{"compound": "Sb2Te3", "space_group": "C2/c", "system": "at 2 GPa", "method": "r2SCAN+rVV10", "remark": "doubtful: it includes the strain energy of another functional's geometry", "enthalpy relative to the R-3m phase [meV/atom]": 129.9}
{"compound": "SnZnO2", "space_group": "Cm", "system": "at 12 GPa", "method": "GGA-PBEsol", "enthalpy relative to the R-3m phase [meV/atom]": -155.0}
{"compound": "L12 TaCo3", "space_group": "Pm-3m", "system": "at 5 GPa", "method": "r²SCAN", "remark": "doubtful: it includes the strain energy of another functional's geometry", "enthalpy relative to the R-3m phase [meV/atom]": 0.90}
{"compound": "wurtzite GaSb", "system": "at 2 GPa", "method": "GGA-PBEsol", "enthalpy relative to the R-3m phase [meV/atom]": -204.6}